Calculated properties

gaseous Ni(acac), name: (acetylacetonato)nickel / G0W0@ωB97X-D3(BJ)//ωB97X-D3(BJ) (remark: not checked against measurements) / IE of occupied level 19, numbered from the top with degenerate levels merged: 14.5 eV / IE of occupied level 20, numbered from the top with degenerate levels merged: 15.0 eV / IE of occupied level 21, numbered from the top with degenerate levels merged: 16.0 eV / IE of occupied level 22, numbered from the top with degenerate levels merged: 16.3 eV / IE of occupied level 23, numbered from the top with degenerate levels merged: 16.4 eV / IE of occupied level 24, numbered from the top with degenerate levels merged: 17.5 eV
gaseous MoO2(Me-amd)2, name: bis(N,N'-dimethylacetamidinato)dioxomolybdenum / G0W0@ωB97X-D3(BJ)//ωB97X-D3(BJ) (remark: not checked against measurements) / IE of occupied level 19, numbered from the top with degenerate levels merged: 15.7 eV / IE of occupied level 20, numbered from the top with degenerate levels merged: 16.4 eV / IE of occupied level 21, numbered from the top with degenerate levels merged: 16.5 eV / IE of occupied level 22, numbered from the top with degenerate levels merged: 17.5 eV / IE of occupied level 23, numbered from the top with degenerate levels merged: 21.2 eV / IE of occupied level 24, numbered from the top with degenerate levels merged: 23.1 eV
gaseous PdCp(OH), name: (cyclopentadienyl)(hydroxo)palladium / G0W0@ωB97X-D3(BJ)//ωB97X-D3(BJ) (remark: not checked against measurements; a ground state's spin is unsure) / IE of occupied level 19, numbered from the top with degenerate levels merged: 18.5 eV / IE of occupied level 20, numbered from the top with degenerate levels merged: 23.0 eV / IE of occupied level 21, numbered from the top with degenerate levels merged: 27.4 eV / IE of occupied level 22, numbered from the top with degenerate levels merged: 27.6 eV / IE of occupied level 23, numbered from the top with degenerate levels merged: 28.0 eV / IE of occupied level 24, numbered from the top with degenerate levels merged: 28.7 eV
gaseous IrMeF2, name: difluoro(methyl)iridium / G0W0@ωB97X-D3(BJ)//ωB97X-D3(BJ) (remark: not checked against measurements) / IE of occupied level 19, numbered from the top with degenerate levels merged: 17.7 eV / IE of occupied level 20, numbered from the top with degenerate levels merged: 23.2 eV / IE of occupied level 21, numbered from the top with degenerate levels merged: 35.8 eV / IE of occupied level 22, numbered from the top with degenerate levels merged: 36.6 eV
gaseous Cu(acac)(C2Me2), name: (acetylacetonato)(2-butyne)copper / G0W0@ωB97X-D3(BJ)//ωB97X-D3(BJ) (remark: not checked against measurements) / IE of occupied level 19, numbered from the top with degenerate levels merged: 15.3 eV / IE of occupied level 20, numbered from the top with degenerate levels merged: 15.7 eV / IE of occupied level 21, numbered from the top with degenerate levels merged: 15.9 eV / IE of occupied level 22, numbered from the top with degenerate levels merged: 16.5 eV / IE of occupied level 23, numbered from the top with degenerate levels merged: 17.1 eV / IE of occupied level 24, numbered from the top with degenerate levels merged: 18.8 eV
gaseous Zn(Me-amd), name: (N,N'-dimethylacetamidinato)zinc / G0W0@ωB97X-D3(BJ)//ωB97X-D3(BJ) (remark: not checked against measurements) / IE of occupied level 19, numbered from the top with degenerate levels merged: 16.6 eV / IE of occupied level 20, numbered from the top with degenerate levels merged: 17.2 eV / IE of occupied level 21, numbered from the top with degenerate levels merged: 21.1 eV / IE of occupied level 22, numbered from the top with degenerate levels merged: 22.9 eV / IE of occupied level 23, numbered from the top with degenerate levels merged: 23.7 eV / IE of occupied level 24, numbered from the top with degenerate levels merged: 26.4 eV
gaseous TiCl3(StBu), name: (tert-butanethiolato)trichlorotitanium / G0W0@ωB97X-D3(BJ)//ωB97X-D3(BJ) (remark: not checked against measurements) / IE of occupied level 19, numbered from the top with degenerate levels merged: 24.6 eV / IE of occupied level 20, numbered from the top with degenerate levels merged: 26.4 eV